DFT results

BiSiSe3(10-17) surface (R-3, #148), terminated by Se over Se (out of SiSe), Si (out of SiSe), BiSe and Se
functional: r2SCAN+rVV10
outer atoms move out from slab middle (Se): -0.01 Å

Ca2Zn3Si (Fmmm), (001) surface, ending in half a plane of Ca over 2 Zn
functional: DFT-r2SCAN
outer atoms move out from slab middle (Ca): -0.47 Å

MgZn2-type BaMg2(10-11) surface, terminated by a half layer of Mg over Mg and Ba
functional: DFT-r2SCAN
outer atoms move out from slab middle (Mg): -0.42 Å

Sr2ZrO4(010) surface (Pbam, #55), terminated by SrO over O
functional: DFT-r2SCAN
outer atoms move out from slab middle (Sr): -0.20 Å
outer atoms move out from slab middle (O): -0.10 Å

hexagonal YPdAl (P-62m), (10-10) surface, ending in Y over Pd
functional: DFT-r2SCAN
outer atoms move out from slab middle (Y): -0.18 Å

rock-salt ThAs(110) surface, terminated by a half layer of ThAs over ThAs
functional: r2SCAN+rVV10
outer atoms move out from slab middle (Th): -0.31 Å
outer atoms move out from slab middle (As): 0.04 Å

AgInS2(10-14) surface (R-3m, #166), terminated by AgInS2 over AgInS2
functional: DFT-r2SCAN
outer atoms move out from slab middle (Ag): -0.16 Å
outer atoms move out from slab middle (In): -0.14 Å

AgCr5S8(001) surface (P21/m, #11), terminated by Ag over 2 S
functional: DFT-r2SCAN
outer atoms move out from slab middle (Ag): -0.17 Å